Calculations on the gas-phase dissociative electron attachment e⁻ + SnH2Cl → SnHCl⁻ + H with B2GP-PLYP-D3(BJ)//ωB97X-D3(BJ) (remark: not checked against measurements) yield a thermochemical threshold energy at 0 K of 0.09 eV.
Calculations on the dissociative attachment process e + RhCl3 → Cl + RhCl2⁻ in the gas phase with PBE0-D3(BJ)//ωB97X-D3(BJ) (remark: not checked against measurements; a ground state's spin is unsure) yield a thermochemical threshold energy at 0 K of -1.17 eV.
With B2GP-PLYP-D3(BJ)//ωB97X-D3(BJ), we obtain for the gas-phase dissociative electron attachment e⁻ + SiEt(OMe)3 → Si(OMe)3⁻ + C2H5 (remark: not checked against measurements) a thermochemical threshold energy at 0 K of 2.59 eV.
With B2GP-PLYP-D3(BJ)//ωB97X-D3(BJ), we obtain for the gas-phase dissociative ionization e⁻ + Cu(acac)(OH2) → Cu(acac) + H2O⁺ + 2 e⁻ (acac: acetylacetonato) (remark: not checked against measurements) a thermochemical threshold energy at 0 K of 13.17 eV.
With CCSD(T)//ωB97X-D3(BJ), we obtain for the gas-phase dissociative electron attachment e⁻ + InMe2 → InMe + CH3⁻ (remark: not checked against measurements) a thermochemical threshold energy at 0 K of 0.97 eV.
With CCSD(T)//ωB97X-D3(BJ), we obtain for the gas-phase dissociative electron attachment e⁻ + Al(OMe) → Al⁻ + OCH3 (remark: not checked against measurements) a thermochemical threshold energy at 0 K of 4.66 eV.
With ωB97M-V//ωB97X-D3(BJ), we obtain for the gas-phase dissociative electron attachment e⁻ + Te(SiMe3)2 → Te(SiMe3) + SiMe3⁻ (remark: not checked against measurements) a thermochemical threshold energy at 0 K of 2.06 eV.
With r²SCAN-D4//ωB97X-D3(BJ), we obtain for the gas-phase dissociative electron attachment e⁻ + Si(OH)(OtBu) → Si(OH)⁻ + OtBu (remark: not checked against measurements) a thermochemical threshold energy at 0 K of 4.04 eV.
With ωB97M-V//ωB97X-D3(BJ), we obtain for the gas-phase ion-pair formation e⁻ + ZnH(vinyl) → ZnH⁺ + C2H3⁻ + e⁻ (remark: not checked against measurements) a thermochemical threshold energy at 0 K of 10.58 eV.
With CCSD(T)//ωB97X-D3(BJ), we obtain for the gas-phase dissociative electron attachment e⁻ + OsOF → OsO⁻ + F (remark: not checked against measurements; some of this molecule's thresholds have a large triples correction) a thermochemical threshold energy at 0 K of 3.31 eV.
Calculations on the gas-phase dissociative electron attachment e⁻ + WCl2Br3 → WClBr3 + Cl⁻ with r²SCAN-D4//ωB97X-D3(BJ) (remark: not checked against measurements) yield a thermochemical threshold energy at 0 K of -0.73 eV.
With ωB97M-V//ωB97X-D3(BJ), we obtain for the gas-phase dissociative electron attachment e⁻ + SiBr(OMe) → SiBr + OCH3⁻ (remark: not checked against measurements) a thermochemical threshold energy at 0 K of 3.32 eV.
Calculations on the gas-phase dissociative electron attachment e⁻ + Ge(CH2tBu)Cl3 → Ge(CH2tBu)Cl2⁻ + Cl with PBE0-D3(BJ)//ωB97X-D3(BJ) (remark: not checked against measurements) yield a thermochemical threshold energy at 0 K of 1.18 eV.
Calculations on the electron-impact fragmentation of FeCl2(CO)3 gas into the cation FeCl(CO)3⁺ and the atomic anion Cl⁻ with PBE0-D3(BJ)//ωB97X-D3(BJ) (remark: not checked against measurements; a ground state's spin is unsure) yield a thermochemical threshold energy at 0 K of 6.93 eV.
Calculations on the electron-impact fragmentation of TiOBr2 gas into the cation TiBr2⁺ and the atomic anion O⁻ with ωB97M-V//ωB97X-D3(BJ) (remark: not checked against measurements; unsure, as CCSD(T) disagrees) yield a thermochemical threshold energy at 0 K of 12.86 eV.
With r²SCAN-D4//ωB97X-D3(BJ), we obtain for the gas-phase dissociative ionization e⁻ + GeCl2(SMe2) → GeCl(SMe2) + Cl⁺ + 2 e⁻ (remark: not checked against measurements) a thermochemical threshold energy at 0 K of 17.03 eV.
With CCSD(T)//ωB97X-D3(BJ), we obtain for the gas-phase EI fragmentation pathway Ge(SH)2 + e⁻ → [Ge(SH)]⁺ + SH + 2e⁻ (remark: not checked against measurements) a thermochemical threshold energy at 0 K of 10.58 eV.
Calculations on the gas-phase dissociative electron attachment e⁻ + HNsBu2 → CH3CH2CH(CH3)NHC(CH3)CH2CH3⁻ + H (parent molecule: di-sec-butylamine) with B2GP-PLYP-D3(BJ)//ωB97X-D3(BJ) (remark: not checked against measurements) yield a thermochemical threshold energy at 0 K of 3.78 eV.
With B2GP-PLYP-D3(BJ)//ωB97X-D3(BJ), we obtain for the gas-phase dissociative ionization e⁻ + PH(OMe) → PH⁺ + OCH3 + 2 e⁻ (remark: not checked against measurements) a thermochemical threshold energy at 0 K of 13.38 eV.
Calculations on the electron-induced loss of a singly charged fluorine cation from gas-phase SiFCl leaving neutral SiCl and 2 free electrons with CCSD(T)//ωB97X-D3(BJ) (remark: not checked against measurements) yield a thermochemical threshold energy at 0 K of 23.66 eV.
With ωB97M-V//ωB97X-D3(BJ), we obtain for the HfCl3⁻ + NiPr2 channel of dissociative attachment to HfCl3(NiPr2) in the gas phase (remark: not checked against measurements) a thermochemical threshold energy at 0 K of 2.99 eV.
With r²SCAN-D4//ωB97X-D3(BJ), we obtain for the gas-phase dissociative ionization e⁻ + Ni(dmap)2 → Ni(dmap)⁺ + dmap + 2 e⁻ (dmap: 1-dimethylamino-2-propoxo) (remark: not checked against measurements) a thermochemical threshold energy at 0 K of 10.66 eV.
With PBE0-D3(BJ)//ωB97X-D3(BJ), we obtain for the gas-phase ion-pair formation e⁻ + MoO2MeCl → MoO2Me⁺ + Cl⁻ + e⁻ (remark: not checked against measurements) a thermochemical threshold energy at 0 K of 9.57 eV.
With PBE0-D3(BJ)//ωB97X-D3(BJ), we obtain for the gas-phase dissociative electron attachment e⁻ + SbO2Cl → SbO2 + Cl⁻ (remark: not checked against measurements) a thermochemical threshold energy at 0 K of -1.03 eV.
With B2GP-PLYP-D3(BJ)//ωB97X-D3(BJ), we obtain for the electron-induced loss of a singly charged fluorine cation from gas-phase SeF3 leaving neutral SeF2 and 2 free electrons (remark: not checked against measurements) a thermochemical threshold energy at 0 K of 20.02 eV.
With B2GP-PLYP-D3(BJ)//ωB97X-D3(BJ), we obtain for the gas-phase dissociative ionization e⁻ + InF(NH2)2 → InF(NH2) + NH2⁺ + 2 e⁻ (remark: not checked against measurements) a thermochemical threshold energy at 0 K of 14.02 eV.
Calculations on the gas-phase dissociative electron attachment e⁻ + InMe2(CH2tBu) → InMe(CH2tBu)⁻ + CH3 with PBE0-D3(BJ)//ωB97X-D3(BJ) (remark: not checked against measurements) yield a thermochemical threshold energy at 0 K of 1.35 eV.
Calculations on the gas-phase dissociative electron attachment e⁻ + NMe2Pr → CH3NCH2CH2CH3⁻ + CH3 (parent molecule: N,N-dimethylpropylamine) with r²SCAN-D4//ωB97X-D3(BJ) (remark: not checked against measurements) yield a thermochemical threshold energy at 0 K of 2.30 eV.
With CCSD(T)//ωB97X-D3(BJ), we obtain for MoCl4⁺ formation from gas-phase MoCl4I (e⁻ + MoCl4I → MoCl4⁺ + I + 2e⁻) (remark: not checked against measurements; some of this molecule's thresholds have a large triples correction) a thermochemical threshold energy at 0 K of 9.44 eV.
Calculations on the gas-phase dissociative electron attachment e⁻ + RuCp(SiH3)(CO) → RuCp(SiH3)⁻ + CO with PBE0-D3(BJ)//ωB97X-D3(BJ) (remark: not checked against measurements; a ground state's spin is unsure) yield a thermochemical threshold energy at 0 K of 1.86 eV.
Calculations on the electron-induced loss of a singly charged oxygen cation from gas-phase SiF3O leaving neutral SiF3 and 2 free electrons with PBE0-D3(BJ)//ωB97X-D3(BJ) (remark: not checked against measurements) yield a thermochemical threshold energy at 0 K of 18.63 eV.
Calculations on the gas-phase ion-pair formation e⁻ + Mo(NtBu)Me2 → MoMe2⁻ + NtBu⁺ (rearranged) + e⁻ with B2GP-PLYP-D3(BJ)//ωB97X-D3(BJ) (remark: not checked against measurements; a ground state's spin is unsure) yield a thermochemical threshold energy at 0 K of 10.33 eV.